[DFT-r2SCAN] gold contact on InP, Au(001)/InP(001), with tellurium on the phosphorus site at the interface, 1.43×10¹⁴ cm⁻² (remark: a lone dopant may differ; an idealized interface; this method failed its lab check on Si and Ge): energy relative to the main interface site (in place of P, in the interior of InP) = 0.87 eV, energy relative to the main interface site (in place of P, in the sixth atomic layer of InP) = 0.57 eV, energy relative to the main interface site (in place of P, in the fourth atomic layer of InP) = 0.33 eV, energy relative to the main interface site (in place of P, in the second atomic layer of InP) = 0.00 eV
[DFT-r2SCAN] substitutional Se on Ge or Si sites at the Si0.75Ge0.25/Si(110) interface, 1.19×10¹⁴ cm⁻² (remark: the alloy is an ordered stand-in): energy relative to the main interface site (in place of Si, in the interior of Si) = 0.06 eV, energy relative to the main interface site (in place of Si, in the fifth atomic layer of Si) = 0.06 eV, energy relative to the main interface site (in place of Si, in the third atomic layer of Si) = 0.06 eV, energy relative to the main interface site (in place of Si, in the second atomic layer of Si) = 0.05 eV, energy relative to the main interface site (in place of Si, in the first atomic layer of Si) = 0.06 eV, energy relative to the main interface site (in place of Ge, in the first atomic layer of Si0.75Ge0.25) = 0.00 eV